Calculated properties

Mo3 O8 Ta1 Zn1 (space group P2$_1$, #4); r2SCAN+U; volume 12.2 Å³/atom
Sc13Ni4Ga3 (space group P42/nmc); r2SCAN; spin polarisation of the current, negative for the minority spin 0.00 %
Ge1 Mo3 Si5 (space group Fmm2, #42); PBEsol; volume 13.5 Å³/atom
B4 Re1 W1 (space group P$\bar{6}$m2, #187), gap: HSE06; an index that was given by hand (remark: with an index that was given by hand); mask's difference in best focus between two pitches 6.1 nm; thickness for an optical density of 3 at 193 nm 34 nm; contrast of the mask's dense lines 92.7 %; film's refractive index n at 193 nm 2.24; film's extinction coefficient k at 193 nm 3.00